Calculated properties

Q: What does rev-vdW-DF2 give for SiH2I2 adsorbed on the Si-terminated TaSi2(10-12) surface (remark: some starts fell apart, so it may be short-lived)?
A: The shortest bond from adsorbate I to surface Ta is 2.97 Å, the shortest bond from adsorbate I to surface Si is 3.06 Å, the shortest bond from adsorbate Si to surface Si is 2.36 Å, the longest I-Si bond length within the adsorbate is 2.92 Å and the Si-H bond length within the adsorbate is 1.49 Å.